{"formula": "Ge9Si", "sg": "I-4m2", "case": "+2.4% shear strain between [001] and [100]", "xc": "Tersoff (force field)", "remark": "without LO-TO splitting", "highest-frequency Γ mode without LO–TO splitting [cm^-1]": 434}
{"formula": "magnesium arsenide", "sg": "Pn-3m", "case": "+0.8% biaxial strain in the (001) plane", "xc": "r²SCAN", "remark": "without LO-TO splitting", "highest-frequency Γ mode without LO–TO splitting [cm^-1]": 367}